GeSiS2Se2 [No. 1], P1-type order, 58% pairs of dissimilar atoms
functional: PET-OMAD-S (machine-learned potential)
bulk modulus K: 22 GPa

TlAgSe2 [No. 166]
functional: PET-OMat-S (machine-learned potential)
bulk modulus K: 45 GPa

InSbSe2Te [No. 160], keeping the BiSbSe2Te lattice
functional: LDA
bulk modulus K: 23 GPa

InCuSe2 [No. 156]
functional: PBE
bulk modulus K: 49 GPa
measured: InCuSe2 (chalcopyrite, I-42d): bulk modulus 53.6 GPa